Simulation summary

crystal & theory & surface energy σ [J/m²] \\
\hline
C14 Laves phase ZrRu$_{2}$(0001) surface & r2SCAN & 2.67 \\